NbBiSe4 in P21/c, no. 14; r2SCAN+rVV10; net spin moment: 0.0 μB/atom
FeRu in P63/mmc, (10-12) surface; DFT-r2SCAN; E_surf: 2.6 J m⁻²